We ran DFT (r2SCAN) on the (100) face of Ag7MgBeAl7Te16 (P2) and found that its surface energy γ is 0.29 J/m^2.
When the (10-10) surface of W4Co15 (P63/m) is calculated with DFT (r2SCAN), the surface energy γ is 2.68 J/m^2.
When the (-111) face of In8CAs7HS31 (P1) is calculated with r2SCAN+rVV10, the surface energy γ is 0.42 J/m^2.
We ran DFT (r2SCAN) on the (10-11) face of hexagonal gallium(III) sulfide (P6_1) and found that its surface energy γ is 0.60 J/m^2.
When the (0001) face of V6Ag3C4 (P-31m) is calculated with DFT (r2SCAN), the surface energy γ is 0.96 J/m^2.
When the (010) surface of ZnBe4Se5 (Cmc21) is calculated with r2SCAN+rVV10, the surface energy γ is 0.61 J/m^2.
When the (331) face of Cu6TaO8Cl (Fm-3m) is calculated with r2SCAN+U+rVV10 (remark: may be polar), the surface energy γ is 1.20 J/m^2.
We ran DFT (r2SCAN) on the (114) face of BaPbTi2O6 (I4mm) and found that its surface energy γ is 1.01 J/m^2.
We ran DFT (r2SCAN) on the (100) face of AcNi2As2 (P2_1/m) (no spin) and found that its surface energy γ is 0.88 J/m^2.
We ran DFT (r2SCAN) on the (010) face of Ba4Cu3O6(O2) (Cmcm) and found that its surface energy γ is 0.38 J/m^2.
When the (111) face of Tb2CdTe4 (Fd-3m) is calculated with DFT (r2SCAN), the surface energy γ is 0.48 J/m^2.
We ran DFT (r2SCAN) on the (110) face of Fr2Mo2O7 (P-1) and found that its surface energy γ is 0.16 J/m^2.
We ran DFT (r2SCAN) on the (041) face of Pd3Pb3Bi4 (Cmcm) and found that its surface energy γ is 0.46 J/m^2.
We ran DFT (r2SCAN) on the (10-1) face of Sc4Hf2N5 (C2/m) and found that its surface energy γ is 1.56 J/m^2.
When the (110) face of thallium tantalum selenide (I-43m) is calculated with r2SCAN+rVV10, the surface energy γ is 0.26 J/m^2.
When the (210) face of MnCoGe (Pnma) is calculated with DFT (r2SCAN), the surface energy γ is 1.63 J/m^2.
We ran DFT (r2SCAN) on the (100) surface of Cu5Au4Si (Cmmm) and found that its surface energy γ is 1.21 J/m^2.
We ran DFT (r2SCAN) on the (-112) face of HfZr3O8 (P-1) and found that its surface energy γ is 1.38 J/m^2.
When the (110) face of Co2ZnGa4Ge (P2) (no spin) is calculated with r2SCAN+rVV10, the surface energy γ is 1.28 J/m^2.
When the (111) face of IrInSn (F-43m) is calculated with DFT (r2SCAN), the surface energy γ is 0.86 J/m^2.
When the (0001) surface of NaTh2S3 (P63/mmc) is calculated with DFT (r2SCAN), the surface energy γ is 0.47 J/m^2.
When the (110) surface of Mo3Ni20B6 (Imm2) (no spin) is calculated with DFT (r2SCAN), the surface energy γ is 2.25 J/m^2.
We ran DFT (PBEsol) on the (103) face of BeGa2SiN4 (I-4) (remark: may be polar) and found that its surface energy γ is 2.81 J/m^2.
When the (010) face of silicon dichloride (Cmcm) is calculated with r2SCAN+rVV10, the surface energy γ is 0.08 J/m^2.
When the (110) face of beta-NaFeO2-type magnesium silicon nitride is calculated with DFT (r2SCAN) (remark: may be polar), the surface energy γ is 2.43 J/m^2.
We ran DFT (r2SCAN) on the (101) surface of Na2MgGeO4 (Pc) and found that its surface energy γ is 0.98 J/m^2.
We ran DFT (r2SCAN) on the (0001) surface of CsScO2 (P63/mmc) and found that its surface energy γ is 0.19 J/m^2.
We ran DFT (r2SCAN) on the (310) face of Ba3Sc2Te2O12 (Pn-3m) (remark: may be polar) and found that its surface energy γ is 1.23 J/m^2.
We ran r2SCAN+rVV10 on the (01-18) face of Th2SiC (R-3m) and found that its surface energy γ is 1.36 J/m^2.
We ran r2SCAN+rVV10 on the (120) face of sodium nitrate (P2_1/m) (remark: perhaps lowered by a distortion) and found that its surface energy γ is 0.29 J/m^2.
When the (101) surface of VO(AsO4) (Cc) is calculated with DFT (r2SCAN), the surface energy γ is 0.68 J/m^2.
When the (331) surface of MgCd3Te4 (P-43m) is calculated with r2SCAN+rVV10, the surface energy γ is 0.48 J/m^2.